Computed values

monoclinic ZrO2 (P21/c), F on O's site next to Y on Zr's site, charge +1, spin 1/2, on the O site with 3 Zr at a mean 2.09 Å, about C1 symmetry, nucleus: Zr with 7 O at 2.06 to 2.27 Å, 4.3 Å from the atom with the most spin
functional: HSE06
C<sub>Q</sub>(⁹¹Zr): -32.8 MHz
EFG asymmetry parameter η: 0.20
site spin magnetisation (Voronoi-cell integration): 0.000 electrons
d-projected spin magnetization within the atom's PAW sphere: -0.001 electrons

reaction CuH* + H* → Cu* + H2* on Al/Cu-terminated θ-CuAl2(101)
functional: rev-vdW-DF2
remark: this method puts whole depositions too far uphill
reaction energy for separately adsorbed reactants and products: 0.31 eV

CH<sub>3</sub>CCH* → CH<sub>2</sub>CCH* + H* step on the (001) face of Al/Cu-terminated η2-CuAl, indexed with b < c < a
functional: harmonic transition-state theory on rev-vdW-DF2
remark: this method missed its lab check on barriers; the barrier may be too low, as DFT didn't follow the whole path
log10 of the forward rate constant in s⁻¹ at 200 °C: 1.1
log10 of the forward rate constant in s⁻¹ at 300 °C: 3.1
log10 of the forward rate constant in s⁻¹ at 400 °C: 4.5
log10 of the reverse rate coefficient in s⁻¹ per surface site at 300 °C, for unit coverages of the reacting species: 5.0
log10 of the reactive uptake coefficient per gas-surface collision at T = 300 °C: 0.0

half-monolayer (2×1) phase of O in triply coordinated sites on Mo(110), C atom (in C2H6In; bonded to 3 H and In; one of 2 alike) of the adsorbed product of the step InMe3 → InMe2* + Me*, coverage 0.89 per nm²
functional: r²SCAN+rVV10
remark: the product may have lower forms
C–H bond length: 1.09 angstrom
C–In bond length: 2.14 angstrom
height above the topmost non-hydrogen atom of the adsorbate-free surface: 2.4 angstrom

α-cristobalite SiO2(101) with 4.9 single silanols per nm², reaction O-Hf(OiPr)3* → O-HfH(OiPr)2* + Me2C=O (β-hydride elimination; following O-H* + Hf(OiPr)4 → O-Hf(OiPr)3* + iPrOH; the grafted Hf is bonded to one O and one OH of the surface), 1.63 nm² cell
functional: HSE06-D3(BJ)//r²SCAN+rVV10
remark: not checked against measurements
energy barrier: 1.77 eV
reverse activation energy relative to the adsorbed products: 0.04 eV
overall energy barrier including desorption (largest rise from any state to a subsequent one): 2.66 eV

the gas-phase protolysis NbF5 + CH3C(O)OH → Nb(CH3C(O)O)F4 + HF
functional: ωB97X-D3(BJ)
length of the newly formed Nb–O bond in the first product: 2.13 angstrom
BO_Mayer(Nb–O) of the new bond in product 1: 1.13
charge on Nb in the first product from Hirshfeld population analysis: 1.08 e
interatomic distance R(H-F) of the newly created bond in the second product: 0.93 angstrom
H–F Mayer bond order in the second product (new bond): 0.97

amorphous In-Zn oxide (In:Zn = 1:1), O atom (of a hydroxyl; neighbours Zn at 1.98 Å (which has 4 O), In at 2.15 Å (5 O), Zn at 2.20 Å (4 O); H at 1.004 Å; 1.0 Å from the defect) at interstitial H (charge +1; as a hydroxyl; nearest metals Zn at 2.5 Å, Zn at 2.5 Å, In at 2.6 Å, Zn at 2.9 Å and Zn at 2.9 Å), 1 eV broadening, energy scale calibrated to ZnO's measured peak
functional: r²SCAN with a full core hole
remark: such values missed their lab check; a learned potential made the glass
O K-edge onset energy (σ = 0.25 Mb): 533.09 eV
O K-edge XAS centroid (528–548 eV): 539.42 eV
energy of the sole O K-edge XANES peak: 539.1 eV

the aqueous oxidation of the Si-H bond of SiF3-H by H2O2 with HF, 3 further explicit waters, etchant at 1 mol/L, its parts already together, multistep oxidation
functional: PBE0-D3(BJ)/SMD//B3LYP-D4
remark: this method missed its lab check
G<sub>rel</sub> of the reactant complex (RC) at 25 °C, with the infinitely separated reactants set to zero: 28.4 kJ/mol
Gibbs energy of activation for TS1 measured from the separated reactants (Si-O formation and H transfer, 25 °C): 37.0 kJ/mol
G<sub>rel</sub> of the intermediate (adduct, 25 °C, separated reactants as reference): 21.8 kJ/mol
ΔG‡ of TS2 measured from the separated reactants at 25 °C (H–O formation with Si–H and O–O scission): 62.8 kJ/mol
Gibbs free energy of the product complex relative to the separated reactants at 25 °C: -464.1 kJ/mol

aqueous cleavage of the Si-O bond of Si(OSiH3)3-OH (a cluster model of SiO2) by OH⁻ with N(CH3)4⁺, 3 further explicit waters, etchant at 1 mol/L, its parts already together, associative path
functional: PBE0-D3(BJ)/SMD//B3LYP-D4
remark: this method missed its lab check; the change with temperature is unreliable
log10(k<sub>Eyring</sub>/s⁻¹) per bond at 80 °C with 1 mol/L pre-associated etchant: 2.1

Pd<sub>2</sub>Si (#189), chlorine trapped by the palladium vacancy, the lowest of the inequivalent Pd sites
functional: r²SCAN+rVV10 on rescaled r²SCAN geometries
remark: not checked against measurements
base-10 logarithm of the number of vacancies per host atom needed to bind half of the chlorine atoms at 100 °C: -20.3
base-10 logarithm of the number of vacancies per host atom needed to bind half of the chlorine atoms at 400 °C: -11.8
base-10 logarithm of the number of vacancies per host atom needed to bind half of the chlorine atoms at 800 °C: -7.8

bare (110) face of In<sub>0.5</sub>Ga<sub>0.5</sub>As, Mo atom (bonded to 2 O and 2 Cl, and to As of the surface) of intact adsorbed MoO2Cl2, coverage 0.69 per nm²
functional: PBEsol ΔSCF on r²SCAN+rVV10 geometries
remark: its lab check passed, but had no case like this; the alloy is an ordered stand-in; its calibration, in a metal, may not carry over; less sure, as electrons probably drifted into a level that the hole pulls down; functionals disagree widely; less sure for a transition metal in a compound
Mo 3d5/2 BE (vs. E<sub>vac</sub> of the adsorbate-free surface, one-point calibration to experiment): 235.53 eV

a-GaZnO (Ga:Zn = 5:1), Ga atom (with a share of the trapped electrons; neighbours O at 1.84, 1.84 and 1.87 Å; nearest metal Ga at 2.39 Å; 1.76 Å from the defect) at an O vacancy with one H 2.2 Å away (charge -1; as H on metal; the missing O was bonded to 2 Ga and 1 Zn; the metals nearest to the vacant site are Ga at 1.6 Å, Ga at 1.7 Å, Zn at 2.4 Å, Ga at 3.0 Å and Ga at 3.1 Å)
functional: r²SCAN ΔSCF
remark: not checked against measurements; a learned potential made the glass; metals trap two of the electrons; without the cell's charged background, about 0.2 eV higher per unit of positive charge
Ga 2p chemical shift in binding energy, referenced to the average of all Ga sites in the defect-free film: -0.70 eV